crystal, symmetry, case, functional, remark, result
gas-phase H-loss channel [NH2]⁺ → [NH]⁺ + H, -, -, ωB97M-V//ωB97X-D3(BJ), not checked against measurements; a ground state's spin is unsure, ΔE of dissociation at 0 K 6.29 eV
reaction MoO(OH)Cl2* + H* → MoOCl2* + H2O* on the Mo(111) surface, -, -, r²SCAN+rVV10//rev-vdW-DF2, "the same calculation in rev-vdW-DF2 missed its lab check; the saddle is only one stage's, and another may be higher; DFT didn't follow the whole path", activation energy relative to the separately adsorbed reactants 2.06 eV
gas-phase dissociative ionization e⁻ + ZnEt2(NH3) → ZnEt2⁺ + NH3 + 2 e⁻, -, -, PBE0-D3(BJ)//ωB97X-D3(BJ), not checked against measurements, thermodynamic energy threshold E_thr at 0 K 8.23 eV
the aqueous cleavage of the Si-N bond of Si(OH)3-NHSiH3 (a cluster model of silicon nitride) by NH3, -, "3 further explicit waters, etchant at 1 mol/L, an alternative to the lowest path found, associative path", r²SCAN-D4/SMD//B3LYP-D4, this method missed its lab check; ωB97M-V's Si-N barriers are far below those from measured etch rates, Gibbs free energy of activation ΔG‡ at 25 °C for the greatest climb from the reactants or any previously reached minimum 77.1 kJ/mol
unfunctionalized Cu2O(111), -, "ordered monolayer of the phosphonic acid C11H23O3P (R-PO(OH)2 → RPO3H* + H*, R = undec-10-enyl, H* on a surface anion)", rev-vdW-DF2, "this kind of calculation missed its lab check; a non-stoichiometric surface may be more stable; at one density or more, not every molecule is bonded to the surface; at one density or more, protons moved, so the layer isn't quite the equation's product; at one density or more, includes a rearrangement of the surface", preferred areal density based on per-molecule energy (3.23 versus 4.84) 3.23 molecules/nm²
gas-phase reaction SiH2(NEt2)2 + HF → SiH2F(NEt2) + HNEt2, -, -, ωB97M(2)//PBE0-D3(BJ), not checked against measurements; the barrier from the reactants' complex may be much higher, one-step activation enthalpy at 298 K relative to the separated reactants 7.4 kJ/mol
amorphous Al2O3 surface with an OH density of 7.2 nm⁻², -, "reaction MoCl5 → MoCl4* + Cl* at a full inhibitor layer of butanoic acid (bound by nPrCOOH + OH* → C4H7O2* + H2O; 4.5 per nm²), 1.11 nm² cell, gas at 10 Pa", transition-state theory on rev-vdW-DF2//r²SCAN+rVV10, "not checked against measurements; from a constrained structure, not a true saddle; one patch of a glass that a learned potential made; the final products' energy is unknown; the slab has a lower form; with estimated vibrations", "log10 of the site-normalised net rate (s⁻¹) at 250 °C, parallel reactions not considered -30.1; log10 of the site-normalised net rate (s⁻¹) at 400 °C, parallel reactions not considered -23.9; log10 of the site-normalised net rate (s⁻¹) at 550 °C, parallel reactions not considered -20.0"
4H-SiC, P63mc, "silicon-site palladium, on the hexagonal site of Si, net spin 3 μB at charge -1 and 2 μB at charge -2", HSE06, -, configuration coordinate displacement ΔQ for the -1/-2 transition 0.68 amu^½ Å; peak atomic displacement for the -1/-2 charge-state pair 0.08 Å
bare TiSi2 (001) substrate (C54 phase), -, "surface Ti atom (bonded to 8 Si, and to C of the adsorbate; 0.1 Å below the adsorbate-free surface's top heavy atom) beside reacted GaMe3 (split into C2H6Ga (on Si and Ti) and CH3 (on Si and Ti)), coverage 0.64 per nm²", PBEsol ΔSCF on r²SCAN+rVV10 geometries, "its lab check passed, but had no case like this; the thin slab distorts; the surface is metastable, as it has a lower form; other products may be lower", XPS chemical shift of Ti 2p3/2 from the substrate component 0.30 eV
B3-type AlN with Sc at 45.8% cation-site occupancy, -, "stress-free, one quasi-random Al26Sc22N48 cell", r²SCAN+rVV10, not checked against measurements, total energy difference with respect to the wurtzite phase 129.2 meV per formula unit
"loss of one H atom from adsorbed CH2CHCHCH2O to the Ru(10-11) surface, leaving CH2CHCCH2O* and H*", -, -, RPBE//rev-vdW-DF2, not checked against measurements, ΔE of reaction with adsorbates at infinite separation -0.41 eV
α-quartz SiO2, -, "aluminum–fluorine complex (Al_Si–F_O), charge 0, C1 symmetry", RPBE at r²SCAN's lattice, -, "interatomic distance d_Al–O from the defect Al, averaged over 3 adjacent O atoms 1.704 Å; fluorine–silicon bond distance in the defect center 1.673 Å"
non-crystalline In-Zn oxide of metal composition In:Zn = 1:3, -, "O atom (bonded to 4 Zn; 3.26 Å from the defect) (the higher in coupling of 2 such) at an O vacancy holding one H (charge -1; as H on metal; the missing O was bonded to 1 In and 3 Zn; nearest metals Zn at 1.5 Å, Zn at 2.0 Å, Zn at 2.1 Å, In at 2.1 Å and In at 3.5 Å)", r²SCAN, "such values missed their lab check; a learned potential made the glass; it may ionize in a larger cell; metals trap two of the electrons, and in HSE06 such forms are almost never as stable as charge +1", ¹⁷O C_Q 1.76 MHz; electric field gradient asymmetry parameter 0.40
non-crystalline In-Zn oxide of metal composition In:Zn = 1:5, -, "12 O atoms (those within 4 Å of the defect) at an O vacancy (charge +2; the missing O was bonded to 3 In; nearest metals In at 2.1 Å, In at 2.3 Å, In at 2.9 Å, Zn at 2.9 Å and Zn at 3.1 Å)", r²SCAN, "not checked against measurements; a learned potential made the glass; includes a lasting rearrangement of the glass; without the cell's charged background, about 0.2 eV higher per unit of positive charge", average defect-induced change in the initial-state O 1s binding energy of the same atoms -0.17 eV
"NH2- and H-covered AlN(10-10), each outermost Al bearing one NH2 and each outermost N one H", -, "reaction N-H* + SiH(NMe2)3 → N-SiH(NMe2)2* + HNMe2 (first ligand exchange), 0.93 nm² cell", transition-state theory on r²SCAN+rVV10, this method missed its lab check on barriers; other bonds change too, "base-10 logarithm of the rate constant (s⁻¹) at 100 °C, with the adsorbed state as the initial state -4.2; base-10 logarithm of the rate constant (s⁻¹) at 200 °C, with the adsorbed state as the initial state -0.7; base-10 logarithm of the rate constant (s⁻¹) at 300 °C, with the adsorbed state as the initial state 1.5; base-10 logarithm of the rate constant (s⁻¹) at 400 °C, with the adsorbed state as the initial state 3.1"
"hydroxylated monoclinic HfO2(-111), with 2.3 terminal OH and 2.3 bridging OH per nm²", -, "band of the O-H stretch of hydrogen-bonded OH bonded to two Hf (one mode per cell) at the reacting site before the step O-H* + O-HfCl3* → (O)2HfCl2* + HCl (earlier: HfCl4 binds at O-H and loses Cl as HCl), 1.3 nm² cell", GGA-PBEsol, such values missed their lab check in r2SCAN+rVV10, harmonic wavenumber 2561 cm^-1